DFT results

We ran r²SCAN+SOC on Pb2HgS2I2 [C2/m] (remark: doubtful) and found that its hole mass (harmonic mean over directions) is 4.762 m_e.
We ran mBEEF on RbTlIn2I3Cl [Pm] (remark: doubtful) and found that its hole mass (harmonic mean over directions) is 0.569 m_e.
We ran DFT (PBEsol) on BaAgBiS3 [P21/m] (remark: doubtful) and found that its hole mass (harmonic mean over directions) is 1.410 m_e.
When ordered W0.4Mo0.6S1.2Se0.8 [Cm] is calculated with r²SCAN+D3(BJ), the hole mass (harmonic mean over directions) is 0.779 m_e.
We ran r²SCAN+D3(BJ) on ScSeCl [Pmmn] (remark: doubtful) and found that its hole mass (harmonic mean over directions) is 0.566 m_e.
We ran DFT (PBEsol) on MgPb4S4Se [C2/m] and found that its hole mass (harmonic mean over directions) is 0.197 m_e, its shear modulus (Hill average) is 29.70 GPa, its Young's modulus (Hill average) is 75.26 GPa, its Poisson's ratio (Hill average) is 0.267 and its longitudinal speed of sound in a polycrystal is 3.618 km/s.
When CaSn2S3 [I4/mmm] is calculated with r2SCAN meta-GGA, the hole mass (harmonic mean over directions) is 0.087 m_e.
We ran rMS-RPBEl on ordered In0.8Al0.2P0.4As0.6 [Cm] and found that its hole mass (harmonic mean over directions) is 0.129 m_e.